Calculated properties

According to LAK on r2SCAN geometries, an O atom (bonded to 4 In; 3.52 Å from the defect) at interstitial H (charge +1; as a hydroxyl; nearest metals Zn at 2.4 Å, Zn at 2.4 Å, In at 2.7 Å, In at 2.7 Å and In at 2.7 Å) in low-density amorphous structure of InGaZnO₄ at 5.24 grams per cubic centimetre (remark: such values missed their lab check; a learned potential made the glass; the sign means little, as η is near 1) has a C_Q (e²qQ/h) of ¹⁷O of -1.61 MHz.